Computed values

Crystal	Space group	Functional	Average volume per atom [Å³ per atom]
cubic CsCuCl2	Pa-3	r2SCAN+rVV10	36.5
trigonal BaAlSn	P3m1	r2SCAN	32.6